Computed values

When Hf3TiO8 (I-42m) (at 12 GPa) is calculated with GGA-PBEsol, the computed smallest direct gap is 3.596 eV. We ran DFT-LDA on TaWN2 (P3m1) (-1% uniaxial strain along [0001]) and found that its volume per atom is 12.0 Å³ per atom. We ran GGA-PBEsol on MgZn2O3 (Imm2) (+2.4% uniaxial strain along [001], other dimensions held) and found that its total (electronic + ionic) dielectric constant is 8.6. We ran PBE0@PBE on a 2D slab of Bi2InSbS6 (remark: doubtful) and found that its EA is 4.63 eV. When HfSnO4 (Cmmm) (+4.5% shear strain between [010] and [001]) is calculated with GGA-PBEsol, the computed band gap is 2.28 eV. We ran HSE06@PBE on LaYO3 (P3m1) (+1.5% biaxial strain in the (10-10) plane) and found that its computed smallest direct gap is 6.332 eV. When a 2D slab of Mo2SeTe3 (+1% uniaxial strain along a shortest lattice vector, other dimensions held) is calculated with GGA-PBE (remark: doubtful), the EA is 4.02 eV. We ran GGA-PBEsol on ErZrC4 (Pmmm) and found that its volume per atom is 10.2 Å³ per atom. We ran PBE+D3(BJ) on BiSbTe3 (R-3m) (+1.5% uniaxial strain along [1-100]) and found that its average lateral strain is -0.493 %. Experiment gives unstrained CdS (sphalerite, F-43m) a band gap of 2.4 eV. We ran GW (G0W0@LDA) on zinc-blende cadmium(II) sulfide (F-43m) (-1.5% biaxial strain in the (001) plane) and found that its computed band gap is 1.97 eV. We ran WC on Ta2NbGe6 (C222) (+2% biaxial strain in the (010) plane) and found that its computed band gap is 0.00 eV. We ran r2SCAN+rVV10 on TiCoCuPt (P4mm) and found that its computed band gap is 0.00 eV. When CdZn5Te6 (C222) is calculated with GLLB-SC, the computed smallest direct gap is 1.041 eV. When Al2NP (Ima2) is calculated with r2SCAN meta-GGA, the volumetric mass density is 2.741 g/cm3, the mean nearest-neighbour (NN) spacing is 2.034 Å, the lattice parameter a is 6.931 Å, the b-axis length is 6.996 Å and the length of lattice vector c is 9.888 Å. We ran GGA-PBEsol on a sheet of AsP (-1.5% biaxial strain in its plane) and found that its strain energy E_s is 4.745 meV/atom and its mean in-plane 2D stress (positive = tensile) is -1.327 N/m. When famatinite-type Cu3AsSe4 (-0.75% biaxial strain in the (100) plane) is calculated with PET-OMAD-S (machine-learned potential), the strain energy E_s is 0.502 meV/atom and the ⟨σ_∥⟩ (tension positive) is -0.510 GPa.